{"compound": "TiAsPO6F2", "space_group": "P3m1", "method": "HISS", "remark": "doubtful: it includes the strain energy of another functional's geometry", "enthalpy of mixing ΔH_mix from the P-3m1 end members TiP2O6F2 and TiAs2O6F2 [meV atom⁻¹]": 7.232}